formula, symmetry, theory, density of states within about 0.2 eV of the Fermi level [states/eV per atom]
La3Zn2Al, P4/mmm, r2SCAN+SOC, 1.004